DFT results

(101) surface of α-cristobalite SiO2 with 4.9 Q³ silanols/nm², band of the symmetric C-H stretch of CH3 bonded to Hf (one mode per cell) at the reacting site after the step O-H* + HfCp2Me2 → O-Hf(C5H5)2Me* + CH4, 1.6 nm² cell by r2SCAN+rVV10 (remark: the product may have lower forms) -> mean length of the stretching bonds 1.098 Å, Cartesian force constant between the bond's two atoms (along the bond) 29.3 eV/Å²
otherwise H-passivated (110) surface of Si, band of the Ge-H stretch of GeH2 bonded to Ge and Si (2 modes per cell) at the reacting site after the step Ge2H6(g) → Ge2H5* + H* (at two bonded surface atoms (bare Si and bare Si)), 1.3 nm² cell by rev-vdW-DF2 (remark: the product may have lower forms) -> mean length of the stretching bonds 1.545 Å
clean Ru(0001), band of the C-H stretch of CH3 bonded to C (the highest in wavenumber of 3 such; 2 modes per cell) at the reacting site after the step Cu(acac)2 → Cu(acac)* + acac*, 1.0 nm² cell by r2SCAN+rVV10 (remark: the product may have lower forms) -> mean length of the stretching bonds 1.098 Å, Cartesian force constant between the bond's two atoms (along the bond) 28.8 eV/Å²
amorphous InGaZnO4 with 6.9 OH/nm², band of the O-H stretch of weakly hydrogen-bonded OH bonded to Ga and In (one mode per cell) at the reacting site after the step O-H* + O-Si(SiCl3)Cl2* → (O)2Si(SiCl3)Cl* + HCl (earlier: Si2Cl6 binds at O-H and loses Cl as HCl; SiCl3 = trichlorosilyl), 1.2 nm² cell by r2SCAN+rVV10 (remark: one small patch, and a learned potential made the glass; the product may have lower forms) -> mean length of the stretching bonds 0.968 Å, Cartesian force constant between the bond's two atoms (along the bond) 47.3 eV/Å², hydrogen-bond length from H to Cl 2.58 Å